DFT (r2SCAN) run on (11-20)-oriented CrSi2-type TaGe2 surface, film thickness 6.6 Å finished: electronic density of states near the Fermi level (within about 0.2 eV) = 0.451 states/eV per atom
SCAN+rVV10 run on TaW2S4Se2 (Cm, #8) finished: electronic density of states near the Fermi level (within about 0.2 eV) = 0.318 states/eV per atom
DFT (r2SCAN) run on ZnGa4Al5 (P2/m) finished: electronic density of states near the Fermi level (within about 0.2 eV) = 0.381 states/eV per atom
hybrid DFT (HSE06) run on TiPo (P63/mmc), (10-10) surface, 9.7 Å film finished: electronic density of states near the Fermi level (within about 0.2 eV) = 0.495 states/eV per atom
DFT (LDA) run on ScCr2Te4 (scandium chromium telluride) (C2/m, #12), (001) face, film thickness 18.4 Å finished: electronic density of states near the Fermi level (within about 0.2 eV) = 0.589 states/eV per atom, DOS spin polarization near EF = 48.80 %, largest local magnetic moment (spin contribution) = 3.558 Bohr magnetons
hybrid DFT (HSE06) run on AuInSn (F-43m), (110) surface, 9.3 Å film finished: electronic density of states near the Fermi level (within about 0.2 eV) = 0.262 states/eV per atom
HISS run on (111)-oriented intermetallic Mn3Ir surface (Pm-3m, #221), film thickness 8.2 Å (remark: doubtful: the run may have ended in a false, metastable or unconverged electronic or spin state) finished: electronic density of states near the Fermi level (within about 0.2 eV) = 0.316 states/eV per atom, DOS spin polarization near EF = 2.75 %, largest local magnetic moment (spin contribution) = 4.006 Bohr magnetons
rev-vdW-DF2 run on ScZrRh2 (Fm-3m), (110) surface, 11.4 Å film finished: electronic density of states near the Fermi level (within about 0.2 eV) = 0.588 states/eV per atom
DFT (r2SCAN) run on (11-20)-oriented SrLaTeSe surface (R3m, #160), film thickness 4.4 Å finished: electronic density of states near the Fermi level (within about 0.2 eV) = 0.912 states/eV per atom
BEEF-vdW run on VGe2 (vanadium germanide) (P6222, #180) finished: electronic density of states near the Fermi level (within about 0.2 eV) = 0.642 states/eV per atom
PBEsol+SOC run on intermetallic NiAu (P4/nmm, #129) finished: electronic density of states near the Fermi level (within about 0.2 eV) = 1.060 states/eV per atom, maximum magnitude of the site-projected orbital moment = 0.044 Bohr magnetons
r²SCAN+rVV10 run on MnFeAs (manganese iron arsenide) (P-62m, #189), (10-10) face, film thickness 10.7 Å finished: electronic density of states near the Fermi level (within about 0.2 eV) = 0.404 states/eV per atom, DOS spin polarization near EF = 18.71 %, largest local magnetic moment (spin contribution) = 3.756 Bohr magnetons
rMS-RPBEl run on YAlC (yttrium aluminum carbide) (Cmcm, #63), (110) face, film thickness 9.7 Å finished: electronic density of states near the Fermi level (within about 0.2 eV) = 0.491 states/eV per atom
DFT (PBEsol) run on Ca4In2O (calcium indium oxide) (I41/amd, #141), (001) face, film thickness 20.5 Å finished: electronic density of states near the Fermi level (within about 0.2 eV) = 0.625 states/eV per atom
r²SCAN+SOC run on Pd2B (palladium boride) (Pnnm, #58), (110) face, film thickness 3.5 Å finished: electronic density of states near the Fermi level (within about 0.2 eV) = 0.452 states/eV per atom
hybrid DFT (HSE06) run on intermetallic Fe3Ir, (100)-oriented film, ~8 Å thick ({0001} of the parent hexagonal lattice), outermost Fe replaced by Mn finished: electronic density of states near the Fermi level (within about 0.2 eV) = 0.415 states/eV per atom, DOS spin polarization near EF = -33.46 %, largest local magnetic moment (spin contribution) = 3.991 Bohr magnetons
hybrid DFT (HSE06) run on (100)-oriented intermetallic Sr2Ir2Sn surface (C2/c, #15), film thickness 9.9 Å finished: electronic density of states near the Fermi level (within about 0.2 eV) = 0.532 states/eV per atom
DFT (PBEsol) run on intermetallic Sc4Co2Au, (0001)-oriented film, thickness: approx. 14 Å, indexing: ordered cell finished: electronic density of states near the Fermi level (within about 0.2 eV) = 0.665 states/eV per atom
HISS run on (110)-oriented intermetallic Y4Ag3Zn surface (P4/mmm, #123), film thickness 7.5 Å (remark: doubtful) finished: electronic density of states near the Fermi level (within about 0.2 eV) = 0.735 states/eV per atom
hybrid DFT (HSE06) run on FeRh2Ge (iron rhodium germanide) (I4/mmm, #139), (100) face, film thickness 7.9 Å finished: electronic density of states near the Fermi level (within about 0.2 eV) = 0.343 states/eV per atom, DOS spin polarization near EF = -2.33 %, largest local magnetic moment (spin contribution) = 3.644 Bohr magnetons
DFT (r2SCAN) run on intermetallic Ta4Nb4Mo, (110)-oriented film, thickness: approx. 14 Å, indexing: ordered cell finished: electronic density of states near the Fermi level (within about 0.2 eV) = 1.180 states/eV per atom
OFR2 run on Sc2VC2 (scandium vanadium carbide) (C2/c, #15) finished: electronic density of states near the Fermi level (within about 0.2 eV) = 0.518 states/eV per atom
WC run on Co2Ga2Ge (cobalt gallium germanide) (P-3m1, #164), (10-10) face, film thickness 10.2 Å finished: electronic density of states near the Fermi level (within about 0.2 eV) = 0.767 states/eV per atom
hybrid DFT (HSE06) run on (110)-oriented intermetallic ScNbRuRh surface (F-43m, #216), film thickness 13.4 Å (remark: doubtful) finished: electronic density of states near the Fermi level (within about 0.2 eV) = 0.524 states/eV per atom
hybrid DFT (HSE06) run on Zr2VN2 (zirconium vanadium nitride) (C2/m, #12) finished: electronic density of states near the Fermi level (within about 0.2 eV) = 0.292 states/eV per atom
r²SCAN+SOC run on intermetallic Ba3In2Bi4 (C2/m, #12) finished: electronic density of states near the Fermi level (within about 0.2 eV) = 0.191 states/eV per atom
DFT (r2SCAN) run on HfZrNb2N4 (hafnium zirconium niobium nitride) (P3m1, #156), (11-20) face, film thickness 7.6 Å finished: electronic density of states near the Fermi level (within about 0.2 eV) = 0.516 states/eV per atom
hybrid DFT (HSE06) run on intermetallic Sc3Cu2 (P4/mmm, #123) finished: electronic density of states near the Fermi level (within about 0.2 eV) = 0.657 states/eV per atom
hybrid DFT (HSE06) run on intermetallic ErAuSn (P63mc, #186) finished: electronic density of states near the Fermi level (within about 0.2 eV) = 0.117 states/eV per atom, DOS spin polarization near EF = 35.78 %, largest local magnetic moment (spin contribution) = 3.025 Bohr magnetons
SOGGA run on In2Te (indium telluride), (100)-oriented film, ~9 Å thick, outermost In replaced by Ag finished: electronic density of states near the Fermi level (within about 0.2 eV) = 0.527 states/eV per atom
hybrid DFT (HSE06) run on (100)-oriented intermetallic Hf2PdCu2 surface (P4/mbm, #127), film thickness 13.6 Å finished: electronic density of states near the Fermi level (within about 0.2 eV) = 0.614 states/eV per atom
r²SCAN+SOC run on intermetallic NbV5W4 (P4/mmm, #123) finished: electronic density of states near the Fermi level (within about 0.2 eV) = 1.010 states/eV per atom